Sc substituting for one Rh atom 4.5 Å beneath the stepped Rh(211) surface by RPBE on rescaled rev-vdW-DF2 geometries (remark: the same calculation in rev-vdW-DF2 missed its lab check on pure metals) => substitutional formation energy E_form (Sc supplied by solid scandium, Rh removed to solid rhodium) -1.78 eV
monoclinic hafnium(IV) oxide (P21/c, monoclinic), pair made of silicon substituting for hafnium and tantalum substituting for hafnium, most stable configuration of each charge state by r2SCAN meta-GGA (remark: not checked against measurements) => min eig(Pij), elastic dipole tensor, q = -1, EF − E_VBM = 0 (positive for expansion) -6.0 eV, intermediate principal component of the defect elastic dipole in charge state -1, Fermi energy at the valence-band maximum, positive for a defect that expands the host 6.5 eV, maximum principal elastic dipole, charge -1, EF − E_VBM = 0 (positive for expansion) 9.8 eV
hydroxylated (101) face of α-cristobalite SiO2 with 4.9 OH nm⁻² present as single silanols, band of the Hf-Cl stretch of Cl bonded to Hf (mixed with the Hf-O stretch of OH bonded to Hf and Sn; one mode per cell) at the reacting site after the step Sn-O-H* + HfCl4 → Sn-O-HfCl3* + HCl (earlier: SnCl4 binds at O-H and loses Cl as HCl, then H2O replaces the grafted group's Cl with OH, releasing HCl (three times)), cell covering 1.6 square nanometres by GGA-PBEsol (remark: such values missed their lab check in r2SCAN+rVV10; the product may have lower forms; less sure, as it couples to atoms that were held) => vibrational frequency in the harmonic approximation 388 cm^-1
monoclinic zirconium(IV) oxide, titanium substituting for zirconium, charge -1, spin 1/2, about C1 symmetry, nucleus: Zr with 7 O at 2.08 to 2.27 Å, 3.45 Å from the atom with the most spin by r2SCAN on HSE06 geometries (remark: hardly checked against measurements for such a metal; the isotropic part lacks core polarization; in a test radical the isotropic part was over 25% off the all-electron value) => axial hyperfine parameter b of ⁹¹Zr (defined by A∥ = a + 2b) 0.21 MHz
α-aluminum(III) oxide (R-3c, rhombohedral), pair made of gallium substituting for aluminum and hafnium substituting for aluminum, 0 charge state, S = 1/2, symmetry close to C3 by r2SCAN on HSE06 geometries (remark: this charge is never the stable one) => net unpaired spin on all aluminum atoms combined 0.02 electrons, net unpaired spin on all gallium atoms combined 0.33 electrons, net unpaired spin on all hafnium atoms combined 0.21 electrons, net unpaired spin on all oxygen atoms combined 0.44 electrons
wurtzite gallium mononitride (P63mc, hexagonal), pair made of beryllium substituting for gallium and a gallium vacancy defect, most stable configuration of each charge state by DD-r2SCAN (remark: the spin is unsure; not checked against measurements) => min eig(Pij), elastic dipole tensor, q = -1, EF − E_VBM = 0 (positive for expansion) -6.3 eV, intermediate principal component of the defect elastic dipole in charge state -1, Fermi energy at the valence-band maximum, positive for a defect that expands the host -3.9 eV, maximum principal elastic dipole, charge -1, EF − E_VBM = 0 (positive for expansion) -2.5 eV
boron monoarsenide (F-43m, cubic), Sc_B at the (111) CTB, rotational twin, 0 charge state, energy at its bulk site set to zero by r2SCAN (VASP) (remark: not checked against measurements; a lower structure may be missing) => segregation energy E_seg (negative if favourable) in locally hexagonal stacking, 1.1 Å from the fault centre on the anion-face side 0.062 eV, E_seg (cubic stacking, 1.7 Å from the fault midplane toward the cation face) -0.146 eV, segregation energy E_seg (negative if favorable) in locally cubic stacking, 3.8 Å from the fault center on the anion-face side 0.093 eV, E_seg (cubic stacking, 4.5 Å from the fault midplane toward the cation face) 0.022 eV, segregation energy E_seg (negative if favorable) in locally cubic stacking, 6.6 Å from the fault center on the anion-face side 0.004 eV
CFO* → CO* + F* on Ir(100) by r2SCAN+rVV10//rev-vdW-DF2 (remark: not checked against measurements) => ΔE of reaction with adsorbates at infinite separation -0.86 eV
non-crystalline Ga-Zn oxide of metal composition Ga:Zn = 1:2, O atom (bonded to 1 Ga and 3 Zn at 1.84 to 2.09 Å), no defects, quench #7 by HSE06 on r2SCAN geometries (remark: such values missed their lab check; a learned potential made the glass) => ¹⁷O quadrupolar coupling constant C_Q 3.53 MHz
2H-aluminium nitride, pair made of titanium substituting for aluminum and a hydrogen interstitial, charge -2, spin 1, about Cs symmetry, nucleus: Al with 4 N at 1.84 to 1.93 Å, 3.04 Å from the atom with the most spin, mean of 2 alike by HSE06 hybrid DFT (remark: the isotropic part lacks core polarization) => a_iso(²⁷Al) -1.96 MHz, ²⁷Al anisotropic hyperfine constant b (A∥ = a + 2b) 0.95 MHz
non-crystalline In-Zn oxide of metal composition In:Zn = 1:2, Zn atom (neighbours O at 2.02, 2.06, 2.08 and 2.31 Å; H at 1.65 Å; nearest metal Zn at 3.02 Å; 1.65 Å from the defect) at interstitial H (charge -1; as H on metal; nearest metals Zn at 1.7 Å, Zn at 1.8 Å, In at 2.9 Å, Zn at 3.0 Å and Zn at 3.2 Å) by LAK ΔSCF on r2SCAN geometries (remark: not checked against measurements; a learned potential made the glass; usually not the lowest form at this charge; without the cell's charged background, about 0.2 eV higher per unit of positive charge) => core-electron binding energy shift ΔCEBE of Zn 2p from the Zn mean in the defect-free film -0.07 eV
the reaction Ru(acac)2(CO)2* → Ru(CH3C(O)CHC(CH2)O)(acac)(CO)2* + H* on Ru(10-15) precovered with 1.2 acac per nm², 1.69 nm² cell, acac: acetylacetonate by RPBE//rev-vdW-DF2 (remark: the reactant is unbound in this method, so this means little) => forward barrier Ea,fwd, referenced to the adsorbed reactant 0.32 eV
gaseous RhH(PF3)2, name: hydridobis(trifluorophosphine)rhodium by binary-encounter-Bethe (BEB) theory on G0W0 levels//ωB97X-D3(BJ) (remark: not checked against measurements) => total electron-impact ionization cross section at 70 eV 18.3 Å², total electron-impact ionization cross section at 100 eV 18.9 Å², total electron-impact ionization cross section at 200 eV 16.6 Å², total electron-impact ionization cross section at 500 eV 10.6 Å², total electron-impact ionization cross section at 1000 eV 6.64 Å²
diamond cubic elemental silicon, pair made of substitutional antimony and substitutional tellurium, charge 0, spin 1/2, about C3v symmetry, nucleus: Si with 4 Si at 2.35 to 2.36 Å, 3.87 Å from the atom with the most spin, mean of 3 alike by r2SCAN on HSE06 geometries (remark: the cell is far too small for this state) => spin-up minus spin-down electron count in the atom's Voronoi cell 0.011 electrons